Simulation summary

Compound; Space group; Case; Method; Electron affinity χ [eV]; measured
ScIn2AlN4; -; (010) film, about 8 Å thick (on the ordered crystal's own axes), with P for the outermost N; PBEsol; 4.4; -
o-HfO₂ (100); Pca2₁, orthorhombic; film 5.2 angstroms in thickness; HSE06@PBE; 2.7; HfO2 (phase not stated): electron affinity 2.5 eV